Calculated properties

cubic SrTiO3 (Pm-3m) with Nb on 6.25% of the Ti sites (1.0×10²¹ cm⁻³), periodic array of neutral dopants, at the undoped r2SCAN lattice, no spin-orbit coupling
functional: DFT-r2SCAN
remark: not checked against measurements; forms that distort the whole host were lower
energy of the lowest VBM-derived level in the doped crystal relative to the undoped VBM: -0.172 eV
spectral weight carried by the lowest component of the split valence band maximum: 10 %
change in energy with doping of the next-to-lowest level arising from valence band edge splitting: -0.059 eV
weight of the second-lowest split VBM level in the spectral function: 90 %

V_Si near the interface of HfO₂/SiO₂ on Si(110), interface 1 (upper (110) face of Si, against SiO₂), 2.8 Å into the Si, site coordinated by 4 Si, EF at VBM of Si, Si reference
functional: DFT-HSE06
remark: one site in one model; includes a wider rearrangement of the stack; not checked against measurements
formation energy for a defect charge of +1: 2.66 eV

a shorted capacitor of wurtzite Al0.67Sc0.33N (0001) between Ti-ended TiN(111) electrodes, 8 cation planes thick, ordered alloy with zigzag chains of the rarer cation, rock-salt TiN strained to fit the film, single domain, with 1/3 O added for each outermost cation at its top interface, at the top electrode
functional: LDA on r²SCAN+rVV10 geometries
remark: the same calculation in r2SCAN+rVV10 missed its lab check; the electrode is strained by up to 5.6%; an interface reacted; sensitive to spin; carriers spilled into the film in r2SCAN+rVV10, so barriers and fields reflect a pinned band edge, not the interface; includes any change in the interface's bonding
Φn(P away from electrode) − Φn(P toward electrode): -1.57 eV

a 3-atom Rh cluster on W(110), with half a layer of O in threefold hollows (2×1), lowest form found, including any reaction with the surface
functional: DFT-PBEsol
remark: the same calculation in r2SCAN+rVV10 missed its lab check; it reacts with the surface, and a lower structure may well be missing
binding energy per atom relative to isolated adatoms (positive = bound): 0.27 eV